DFT results

monoclinic RbSr₂BiO₅ (P2₁/c, no. 14) by r²SCAN+rVV10 → magnetic moment 0.00 μ_B/atom
hexagonal ordered InTe₀.₇₅S₀.₂₅ (P6₃mc, no. 186) by TASK → computed E_g^dir − E_g (TASK) 0.00 eV
trigonal Ni₃O(OH)₄ (P3̄m1, no. 164) by harmonic phonons (r²SCAN+U+rVV10, with PBEsol+U's Born charges) → lowest optical phonon frequency at Γ from r2SCAN+U (negative if imaginary) 55 cm^-1, highest Γ-point phonon frequency without LO-TO splitting (r2SCAN+U) 3805 cm^-1, lowest vibrational frequency among modes that double the unit cell (r2SCAN with Hubbard U, negative for an unstable mode) 33 cm^-1, imaginary soft-mode frequency from r2SCAN with a Hubbard U correction (most negative value, 0 if none) -74 cm^-1, highest r2SCAN+U phonon frequency 3810 cm^-1
δ′-NbN (P63/mmc) by isotropic Eliashberg theory in r²SCAN → r2SCAN superconducting transition temperature from isotropic Eliashberg theory including any spin-orbit correction 0.0 K